Simulation summary

Calculations on AlCoMg2 (space group P63/mmc) with HSE06 yield a formation energy per atom of 0.10 eV per atom.